According to DFT (r2SCAN), LaYSeS [R3m] has a lanthanum 5d occupation number per atom of 2.2, a lanthanum 4f occupation number per atom of 0.2, a normalized first moment of the occupied La 4f projected density of states about E_F of -2.33 eV, an yttrium 4d occupation number per atom of 2.1, a selenium 4p occupation number per atom of 4.6 and a normalized first moment of the occupied Se 4p projected density of states about E_F of -4.54 eV. At the DFT (r2SCAN) level, YNi2Sn2 [C2/m] shows a reflectivity at 450 nm of 45 %, a reflectivity at 550 nm of 42 %, a reflectivity at 633 nm of 42 % and a reflectivity at 650 nm of 43 %. At the r2SCAN+rVV10 level, YbCd2Sb2 [P-3m1, No. 164] shows an imaginary part of the dielectric constant due to interband transitions at 3 eV of 24 and an imaginary part of the dielectric constant due to interband transitions at 5 eV of 8.7. At the r2SCAN+U level, Sr3CoIrO6 [C2/c, No. 15] shows a hole effective mass at 16° from the normal to the bc plane of 2.8 m_0, a hole effective mass along the b axis of 5.5 m_0 and an effective mass of holes at 16° to the c-axis of 6.7 m_0. According to DFT (r2SCAN), MgRuAs [Pnma] has a bulk elastic modulus of 138 GPa. According to DFT (r2SCAN), magnesium diselenite (MgSe2O5) [Pbcn, No. 60] has a shear modulus μ of 38.4 GPa, a Young modulus of 96.0 GPa, a Poisson's ratio of 0.25, a D_calc of 4.06 g/cm^3, a K of 62.9 GPa and a universal elastic anisotropy index of 0.51. According to hybrid DFT (HSE06), Ta3SiS6 [P63/mcm, No. 193] has a theoretical E_g^SOC of 0.00 eV. According to DFT (r2SCAN), ZrTi12Sn3 [Pmmm] has a zirconium 4d occupation number per atom of 3.4, a normalized first moment of the occupied Zr 4d projected density of states about E_F of -1.24 eV, a titanium 3d occupation number per atom of 2.9, a normalized first moment of the occupied Ti 3d projected density of states about E_F of -1.23 eV, a tin 5s occupation number per atom of 1.4 and a normalized first moment of the occupied Sn 5s projected density of states about E_F of -8.32 eV. According to DFT (r2SCAN), Pd6Pt2Bi [C2/m] has a bismuth 6p occupation number per atom of 2.9 and a normalized first moment of the occupied Bi 6p projected density of states about E_F of -4.81 eV. According to r2SCAN+U, Pb2PuO5 [C2/m, No. 12] has a hull distance of 122 meV per atom and a D_calc of 9.02 g/cm^3. According to DFT (r2SCAN), La2CrC2 [P42/mnm, No. 136] has a principal component of the electric field gradient at the lanthanum site of -18.8 ×10²¹ V/m², an electric field gradient asymmetry η at the lanthanum nucleus of 0.47, an unsigned quadrupole coupling constant (QCC) of La of 93.7 MHz, a maximum lanthanum nuclear quadrupole resonance (NQR) frequency of 19.6 MHz, a principal component of the electric field gradient at the chromium site of -2.72 ×10²¹ V/m² and an electric field gradient asymmetry η at the chromium nucleus of 0.15. At the DFT (r2SCAN) level, Pd5AuSn3 [P63/mcm, No. 193] shows a density of states at the Fermi energy of 0.28 per eV per atom.